Simulation summary

Formula & Space group & Case & Method & Result \\
\hline
Cr4CN3 & Cmmm & - & DFT-LDA & average DOS within approximately ±0.2 eV of the Fermi level 0.914 states/eV per atom; spin polarization around the Fermi energy 22.54 %; maximum spin magnetic moment on a single atom 1.417 μ_B \\
CoGe$_{6}$Ni$_{2}$ & No. 139 & under biaxial strain of +1% in the (001) plane & r2SCAN meta-GGA & average DOS within approximately ±0.2 eV of the Fermi level 0.361 states/eV per atom \\